At the DFT-LDA level, polar orthorhombic (Pca21) HfO2 with Al on 12.5% of the cation sites and Mo on 6.25% of the cation sites (stress-free, one quasi-random Hf26Al4Mo2O64 cell, uniform polarization reversal with oxygen crossing the cation planes, through Pbcm) (remark: not checked against measurements) shows a barrier height for polarization switching of 154.6 meV per formula unit, an end-point energy difference of the switching path (final minus initial) at fixed dopant arrangement of -2.1 meV per formula unit and a half the switched polarization along c of 77.8 μC/cm2.
At the DFT-LDA level, polar Pca2₁ ZrO2 with cation-site fractions of 3.12% Y and 3.12% V (stress-free, one Zr30YVO64 SQS, homogeneous ferroelectric reversal, oxygen shifting across the cation planes via the Pbcm phase) (remark: not checked against measurements) shows a barrier height for polarization switching of 120.4 meV per formula unit, an end-point energy difference of the switching path (final minus initial) at fixed dopant arrangement of -1.2 meV per formula unit and a half the switched polarization along c of 69.8 μC/cm2.
At the GGA-PBEsol level, polar orthorhombic (Pca2_1) ZrO2, Ca on 3.12% of cation sites, compensating O vacancies on 1.56% of O sites, uncompensated O vacancies on 3.12% of O sites (unstressed, a single quasi-random Zr31CaO61 supercell, uniform P reversal in which polar and spacer layers trade places) (remark: not checked against measurements; an electronic state is unsure) shows a barrier height for polarization switching of 36.9 meV per formula unit, an end-point energy difference of the switching path (final minus initial) at fixed dopant arrangement of 25.9 meV per formula unit and a half the switched polarization along c of 51.3 μC/cm2.
At the HSE06 on r2SCAN+rVV10 geometries level, polar orthorhombic ZrO2 (Pca2₁) with N on 3.12% of anion sites, charge-compensated by vacancies on 1.56% of O sites ((001) film at +2% biaxial strain, Zr32O61N2 cell, lowest unconstrained path found for polarization reversal in 32 formula units) (remark: not checked against measurements; the path passes a structure below both polar states) shows a barrier height for polarization switching of 6.4 meV per formula unit.
According to GGA-PBEsol, wurtzite AlN with Mg on 37.5% of the cation sites and W on 12.5% of the cation sites (stress-free, one quasi-random Al24Mg18W6N48 cell, uniform polarization reversal through the layered hexagonal structure) (remark: not checked against measurements; an electronic state is unsure; a structure wasn't relaxed in its final electronic state; a structure has almost no gap, so the k-mesh may be too coarse; sensitive to the k-mesh or electronic state) has a barrier height for polarization switching of 29.1 meV per formula unit and an end-point energy difference of the switching path (final minus initial) at fixed dopant arrangement of 26.9 meV per formula unit.
At the r2SCAN+rVV10 level, wurtzite AlN alloyed with Zn and Ge at 4.17% and 4.17% of the cation sites, respectively (zero stress, single Al44Zn2Ge2N48 SQS, lowest-energy unconstrained switching path found, 48 f.u. reversed) (remark: not checked against measurements) shows a barrier height for polarization switching of 94.1 meV per formula unit.
At the r2SCAN+rVV10 level, wurtzite AlN alloyed with Zn and Sn at 8.33% and 8.33% of the cation sites, respectively (σ = 0, Al40Zn4Sn4N48 SQS (one configuration), homogeneous P reversal, wurtzite → h-BN-like → inverted wurtzite) (remark: not checked against measurements) shows a barrier height for polarization switching of 259.9 meV per formula unit, an end-point energy difference of the switching path (final minus initial) at fixed dopant arrangement of 2.7 meV per formula unit and a half the switched polarization along c of 131.5 μC/cm2.
According to HSE06 on r2SCAN+rVV10 geometries, polar Pca2₁ ZrO2 with cation-site fractions of 6.25% Zn and 6.25% Mo (stress-free, single Zr28Zn2Mo2O64 special quasirandom structure, collective polarization reversal through the nonpolar tetragonal intermediate) (remark: not checked against measurements; probably an upper bound; the tetragonal structure is distorted) has a barrier height for polarization switching of 9.1 meV per formula unit.
According to GGA-PBEsol, Hf0.5Zr0.5O2 (polar orthorhombic Pca2₁) doped with Gd on 12.5% of the cation sublattice and charge-balanced by vacancies on 3.12% of O sites ((001) thin film, in-plane biaxial strain 0%, one Hf14Zr14Gd4O62 quasirandom supercell, homogeneous ferroelectric switching along the Pbcm path in which O²⁻ penetrates the cation planes) (remark: not checked against measurements) has a barrier height for polarization switching of 163.5 meV per formula unit, an end-point energy difference of the switching path (final minus initial) at fixed dopant arrangement of 24.7 meV per formula unit and a half the switched polarization along c of 69.7 μC/cm2.
According to HSE06 on r2SCAN+rVV10 geometries, w-Al0.75Sc0.25N with 6.25% Si and 2.08% compensating vacancies on the cation sublattice (biaxially strained (-2%) (0001) film, single Al32Sc12Si3N48 SQS, coherent polarization reversal through the layered hexagonal phase) (remark: not checked against measurements) has a barrier height for polarization switching of 417.3 meV per formula unit.
At the HSE06 on r2SCAN+rVV10 geometries level, polar orthorhombic (Pca21) Hf0.5Zr0.5O2 with Si on 6.25% of the cation sites and uncompensated vacancies on 1.56% of the O sites (stress-free, one quasi-random Hf15Zr15Si2O63 cell, uniform polarization reversal with the polar and spacer layers swapping roles) (remark: not checked against measurements) shows a barrier height for polarization switching of 31.3 meV per formula unit.
According to GGA-PBEsol, wurtzite GaN alloyed with Sr and Si at 4.17% and 4.17% of the cation sites, respectively (σ = 0, Ga44Sr2Si2N48 SQS (one configuration), homogeneous P reversal, wurtzite → h-BN-like → inverted wurtzite) (remark: not checked against measurements) has a barrier height for polarization switching of 458.5 meV per formula unit, an end-point energy difference of the switching path (final minus initial) at fixed dopant arrangement of 2.4 meV per formula unit and a half the switched polarization along c of 132.1 μC/cm2.
At the r2SCAN+rVV10 level, wurtzite Al0.75Sc0.25N:C,O (2.08% C and 2.08% O on an anion-site basis) (zero stress, single Al36Sc12CN46O SQS, lowest-energy unconstrained switching path found, 48 f.u. reversed) (remark: not checked against measurements) shows a barrier height for polarization switching of 69.0 meV per formula unit.
According to GGA-PBEsol, wurtzite GaN alloyed with Ca and Si at 8.33% and 8.33% of the cation sites, respectively ((0001) film, equibiaxial strain 0%, one SQS realization (Ga40Ca4Si4N48), lowest unconstrained path found for polarization switching in 48 f.u.) (remark: not checked against measurements) has a barrier height for polarization switching of 93.5 meV per formula unit.
At the HSE06 on r2SCAN+rVV10 geometries level, Hf0.5Zr0.5O2 (polar orthorhombic Pca2₁) doped with Ca on 6.25% of the cation sublattice and charge-balanced by vacancies on 3.12% of O sites ((001) film, equibiaxial strain -2%, one SQS realization (Hf15Zr15Ca2O62), lowest unconstrained path found for polarization switching in 32 f.u.) (remark: not checked against measurements; the path passes a structure below both polar states) shows a barrier height for polarization switching of 20.6 meV per formula unit.
At the r2SCAN meta-GGA level, wurtzite GaN with 33.3% Lu on the cation sublattice (biaxially strained (-2%) (0001) film, single Ga32Lu16N48 SQS, coherent polarization reversal through the layered hexagonal phase) (remark: not checked against measurements) shows a barrier height for polarization switching of 434.6 meV per formula unit, an end-point energy difference of the switching path (final minus initial) at fixed dopant arrangement of 2.2 meV per formula unit and a half the switched polarization along c of 121.1 μC/cm2.
At the GGA-PBEsol level, Hf0.75Zr0.25O2 (polar orthorhombic Pca2₁) doped with La on 6.25% of the cation sublattice and charge-balanced by vacancies on 1.56% of O sites (stress-free, one Hf23Zr7La2O63 SQS, homogeneous ferroelectric reversal, oxygen shifting across the cation planes via the Pbcm phase) (remark: not checked against measurements) shows a barrier height for polarization switching of 145.5 meV per formula unit, an end-point energy difference of the switching path (final minus initial) at fixed dopant arrangement of 4.5 meV per formula unit and a half the switched polarization along c of 66.0 μC/cm2.
According to r2SCAN+rVV10, polar Pca2₁ HfO2 with cation-site fractions of 3.12% Ba and 6.25% Ta (unstressed, a single quasi-random Hf29Ta2BaO64 supercell, uniform P reversal in which polar and spacer layers trade places) (remark: not checked against measurements) has a barrier height for polarization switching of 71.7 meV per formula unit, an end-point energy difference of the switching path (final minus initial) at fixed dopant arrangement of -0.2 meV per formula unit and a half the switched polarization along c of 53.8 μC/cm2.
At the HSE06 on r2SCAN+rVV10 geometries level, wurtzite GaN with 16.7% In on the cation sublattice ((0001) film, equibiaxial strain +2%, one SQS realization (Ga40In8N48), lowest unconstrained path found for polarization switching in 48 f.u.) (remark: not checked against measurements) shows a barrier height for polarization switching of 100.3 meV per formula unit.
According to DFT-LDA, HfO2 (polar orthorhombic Pca2₁) doped with Nd on 6.25% of the cation sublattice and charge-balanced by vacancies on 1.56% of O sites (-2% biaxially strained (111) film, disorder represented by a single Hf30Nd2O63 SQS, concerted polarization flip, polar and spacer layers exchanging roles) (remark: not checked against measurements) has a barrier height for polarization switching of 56.9 meV per formula unit, an end-point energy difference of the switching path (final minus initial) at fixed dopant arrangement of 25.5 meV per formula unit and a half the switched polarization along c of 54.2 μC/cm2.
According to HSE06 on r2SCAN+rVV10 geometries, polar Pca2₁ HfO2 with cation-site fractions of 6.25% Sr and 6.25% W (stress-free, single Hf28Sr2W2O64 special quasirandom structure, collective polarization reversal through the nonpolar tetragonal intermediate) (remark: not checked against measurements) has a barrier height for polarization switching of 27.1 meV per formula unit.
At the DFT-LDA level, wurtzite AlN alloyed with Zn and Ti at 8.33% and 8.33% of the cation sites, respectively ((0001) film, equibiaxial strain +1%, one SQS realization (Al40Zn4Ti4N48), lowest unconstrained path found for polarization switching in 48 f.u.) (remark: not checked against measurements) shows a barrier height for polarization switching of 77.9 meV per formula unit.
According to HSE06 on r2SCAN+rVV10 geometries, Hf0.5Zr0.5O2 (polar orthorhombic Pca2₁) doped with Sr on 3.12% of the cation sublattice and charge-balanced by vacancies on 1.56% of O sites ((001) layer under equibiaxial strain of +2%, one Zr16Hf15SrO63 special quasi-random cell, domain-wall-free polarization reversal through the tetragonal phase) (remark: not checked against measurements; the band's highest image may be no saddle; the tetragonal structure is no minimum here, so the path may pass by others) has a barrier height for polarization switching of 51.0 meV per formula unit.
According to r2SCAN+rVV10, wurtzite AlN with Ga on 16.7% of the cation sites and Y on 16.7% of the cation sites (stress-free, one quasi-random Al32Ga8Y8N48 cell, lowest unconstrained path found for polarization reversal in 48 formula units) (remark: not checked against measurements) has a barrier height for polarization switching of 71.0 meV per formula unit.
At the r2SCAN+rVV10 level, polar Pca2₁ Hf0.5Zr0.5O2 with cation-site fractions of 6.25% Ca and 12.5% Ta (stress-free, single Hf13Zr13Ta4Ca2O64 special quasirandom structure, collective polarization reversal through the nonpolar tetragonal intermediate) (remark: not checked against measurements; the tetragonal structure is distorted) shows a barrier height for polarization switching of 52.5 meV per formula unit, an end-point energy difference of the switching path (final minus initial) at fixed dopant arrangement of -14.8 meV per formula unit and a half the switched polarization along c of 53.0 μC/cm2.
According to r2SCAN meta-GGA, Hf0.5Zr0.5O2 (polar orthorhombic Pca2₁) doped with Lu on 6.25% of the cation sublattice and charge-balanced by vacancies on 1.56% of O sites ((001) layer under equibiaxial strain of 0%, one Hf15Zr15Lu2O63 special quasi-random cell, domain-wall-free polarization reversal through the tetragonal phase) (remark: not checked against measurements) has a barrier height for polarization switching of 49.8 meV per formula unit, an end-point energy difference of the switching path (final minus initial) at fixed dopant arrangement of 11.0 meV per formula unit and a half the switched polarization along c of 47.7 μC/cm2.
At the r2SCAN+rVV10 level, polar orthorhombic (Pca21) HfO2 with Y on 6.25% of the cation sites and compensating vacancies on 1.56% of the O sites ((001) film at 0% biaxial strain, one quasi-random Hf30Y2O63 cell, uniform polarization reversal with the polar and spacer layers swapping roles) (remark: not checked against measurements) shows a barrier height for polarization switching of 66.2 meV per formula unit, an end-point energy difference of the switching path (final minus initial) at fixed dopant arrangement of 17.0 meV per formula unit and a half the switched polarization along c of 49.2 μC/cm2.
According to r2SCAN+rVV10, wurtzite AlN with Ca on 16.7% of the cation sites and Si on 16.7% of the cation sites ((0001) film at +1% biaxial strain, one quasi-random Al32Ca8Si8N48 cell, uniform polarization reversal through the layered hexagonal structure) (remark: not checked against measurements) has a barrier height for polarization switching of 425.3 meV per formula unit, an end-point energy difference of the switching path (final minus initial) at fixed dopant arrangement of -7.3 meV per formula unit and a half the switched polarization along c of 123.1 μC/cm2.
At the GGA-PBEsol level, ZrO2 (polar orthorhombic Pca2₁) doped with Sc on 12.5% of the cation sublattice and charge-balanced by vacancies on 3.12% of O sites ((111) layer under equibiaxial strain of 0%, one Zr28Sc4O62 special quasi-random cell, domain-wall-free polarization reversal through the tetragonal phase) (remark: not checked against measurements; the polar phase is strongly distorted) shows a barrier height for polarization switching of 10.5 meV per formula unit, an end-point energy difference of the switching path (final minus initial) at fixed dopant arrangement of 5.7 meV per formula unit and a half the switched polarization along c of 40.9 μC/cm2.